alpha-quartz silica, B-for-Si substitution adjacent to interstitial Li, most stable configuration of each charge state by hybrid DFT (HSE06) (remark: not checked against measurements) -> algebraically smallest eigenvalue of Pij, the elastic dipole tensor, in the 0 charge state (positive if the crystal expands) -4.3 eV, middle principal value of the elastic dipole tensor Pij at q = 0 (positive = expands the crystal) -2.2 eV, elastic dipole tensor, max. principal value (q = 0, > 0 for expansion) 0.0 eV
4H-silicon carbide, B-for-C substitution adjacent to a Be-for-Si substitution, most stable configuration of each charge state by hybrid DFT (HSE06) (remark: the pair may not be bound; not checked against measurements) -> lowest principal elastic dipole moment at charge -3 and EF = Ev (positive sign: defect expands the lattice) 3.0 eV, intermediate principal value of the elastic dipole tensor (positive = expansive) for charge state -3, Fermi level at the VBM 3.3 eV, highest principal component of the elastic dipole tensor, P_max (charge state -3, Fermi level at the valence band maximum, positive for expansion of the host) 14.7 eV
HfSiO4 [I41/amd], interstitial Pt, in the lowest form on its migration path by DFT (r2SCAN) (remark: not checked against measurements) -> algebraically smallest eigenvalue of Pij, the elastic dipole tensor, in the 0 charge state (positive if the crystal expands) 11.7 eV, middle principal value of the elastic dipole tensor Pij at q = 0 (positive = expands the crystal) 17.3 eV, elastic dipole tensor, max. principal value (q = 0, > 0 for expansion) 22.3 eV
diamond-cubic germanium, substitutional As adjacent to substitutional Sb, most stable configuration of each charge state by DFT (r2SCAN) (remark: the pair may not be bound) -> lowest principal elastic dipole moment at charge +2 and EF = Ev (positive sign: defect expands the lattice) 7.6 eV, intermediate principal value of the elastic dipole tensor (positive = expansive) for charge state +2, Fermi level at the VBM 7.9 eV, highest principal component of the elastic dipole tensor, P_max (charge state +2, Fermi level at the valence band maximum, positive for expansion of the host) 7.9 eV
alpha-alumina, Si-for-Al substitution adjacent to a Zr-for-Al substitution, most stable configuration of each charge state by hybrid DFT (HSE06) (remark: the pair may not be bound; not checked against measurements) -> lowest principal elastic dipole moment at charge +2 and EF = Ev (positive sign: defect expands the lattice) 9.0 eV, intermediate principal value of the elastic dipole tensor (positive = expansive) for charge state +2, Fermi level at the VBM 9.3 eV, highest principal component of the elastic dipole tensor, P_max (charge state +2, Fermi level at the valence band maximum, positive for expansion of the host) 21.0 eV
diamond cubic silicon, substitutional Au adjacent to interstitial Mn, most stable configuration of each charge state by DFT (r2SCAN) -> algebraically smallest eigenvalue of Pij, the elastic dipole tensor, in the 0 charge state (positive if the crystal expands) 0.9 eV, middle principal value of the elastic dipole tensor Pij at q = 0 (positive = expands the crystal) 7.5 eV, elastic dipole tensor, max. principal value (q = 0, > 0 for expansion) 9.6 eV
wurtzite aluminum nitride, C-for-N substitution adjacent to a S-for-N substitution, most stable configuration of each charge state by DFT (r2SCAN) (remark: not checked against measurements) -> lowest principal elastic dipole moment at charge +1 and EF = Ev (positive sign: defect expands the lattice) 16.5 eV, intermediate principal value of the elastic dipole tensor (positive = expansive) for charge state +1, Fermi level at the VBM 20.2 eV, highest principal component of the elastic dipole tensor, P_max (charge state +1, Fermi level at the valence band maximum, positive for expansion of the host) 25.0 eV
ferroelectric orthorhombic hafnium oxide, F-for-O substitution adjacent to an Y-for-Hf substitution, most stable configuration of each charge state by DFT (r2SCAN) (remark: not checked against measurements) -> algebraically smallest eigenvalue of Pij, the elastic dipole tensor, in the 0 charge state (positive if the crystal expands) 6.5 eV, middle principal value of the elastic dipole tensor Pij at q = 0 (positive = expands the crystal) 8.8 eV, elastic dipole tensor, max. principal value (q = 0, > 0 for expansion) 12.9 eV